DFT results

PaLaRb2Te4 (P2/m, #10) was studied in r²SCAN+rVV10, where its field gradient Vzz (La) equals 1.68 ×10²¹ V/m², its field gradient's asymmetry (La) equals 0.63, its quadrupole coupling size (La) equals 8.39 MHz and its highest NQR line (La) equals 1.72 MHz.